Computed values

## CaCr(CO3)2 (P-1)
r2SCAN+U results
mean Bader basin volume (Ca): 12.0 Å³
mean Bader basin volume (Cr): 10.6 Å³
mean Bader basin volume (C): 3.1 Å³
mean Bader basin volume (O): 13.9 Å³

## LaFeZn11 (C2/m)
r²SCAN results
electrons per atom (filled shells, La 5d): 3.4
band centre from the Fermi level (filled shells, La 5d): -2.18 eV
electrons per atom (filled shells, La 4f): 0.2
band centre from the Fermi level (filled shells, La 4f): -1.81 eV
electrons per atom (filled shells, Fe 3d): 6.9
band centre from the Fermi level (filled shells, Fe 3d): -2.71 eV